Calculated properties

With HSE06@PBE, we obtain for Ge-site Bi (Bi_Ge) in GeS2 (C2/m, No. 12) (1/12 substitution) a calculated largest E_g near the Fermi energy of 1.421 eV, a calculated electronic gap between occupied and empty levels of 0.686 eV, a net spin magnetic moment per cell of 0.999 μ_B and a largest local magnetic moment (spin contribution) of 0.118 μ_B. Experiment gives undoped GeS2 (amorphous) an optical gap of 3.07 eV (298 K, Tauc gap).

Calculations on FeTeS (Pmn21) with PBEsol yield a calculated band gap of 0.3 eV.

Calculations on Zr-site Nb (Nb_Zr) (4-fold site) in Zr3TiO8 (I-42m, No. 121) (1/12 substitution) with PBE yield a net spin magnetic moment per cell of 1 μ_B.

With PET-MAD-S 1.6 (machine-learned potential), we obtain for GaAlN2(11-20) surface (P3m1, No. 156) (9.4 Å thick film) a surface energy per unit area of 2.2 J/m².